formula  case  functional  remark  smallest-magnitude principal value of the ²⁷Al hyperfine tensor [MHz]  principal ²⁷Al hyperfine coupling of second-largest magnitude [MHz]  largest-magnitude principal value of the ²⁷Al hyperfine tensor [MHz]
corundum (alumina)  complex of a missing oxygen atom and substitutional nitrogen on the oxygen site, charge +2, spin 1/2, about C1 symmetry, nucleus: Al with 5 O at 1.86 to 1.97 Å and 1 N at 2.00 Å, 2.0 Å from the atom with the most spin  HSE06  the isotropic part lacks core polarization  -5.23  -12.2  -12.3